Cu2Ga2Te3Se (space group C2) by r2SCAN meta-GGA -> isotropic aggregate V_S 2.227 km s⁻¹, elastic-constant Debye temperature T_D 249.8 K
SiSn (space group Pnnm) by r2SCAN meta-GGA -> isotropic aggregate V_S 3.057 km s⁻¹, elastic-constant Debye temperature T_D 336.0 K
RuNi2Al2Ge (space group I4/mmm) by DFT (PBEsol) -> isotropic aggregate V_S 2.960 km s⁻¹, elastic-constant Debye temperature T_D 428.3 K
SnGe5N8 (space group Pm) by HSE06 hybrid DFT -> isotropic aggregate V_S 3.709 km s⁻¹, elastic-constant Debye temperature T_D 526.4 K
RbKCaPbO4 (space group P2/m) by SevenNet-l3i5 (machine-learned potential) -> isotropic aggregate V_S 2.573 km s⁻¹, elastic-constant Debye temperature T_D 331.1 K
Co4Ni5PtCu2 (space group I4/mmm) by PET-OMat-S (machine-learned potential) -> isotropic aggregate V_S 2.931 km s⁻¹, elastic-constant Debye temperature T_D 432.5 K
MgCu2GeTe3Se (space group Cm) by PET-OMAD-S (machine-learned potential) -> isotropic aggregate V_S 1.853 km s⁻¹, elastic-constant Debye temperature T_D 207.9 K
PbGa2S2Se2 (space group Cccm) by DFT (PBEsol) -> isotropic aggregate V_S 2.005 km s⁻¹, elastic-constant Debye temperature T_D 229.6 K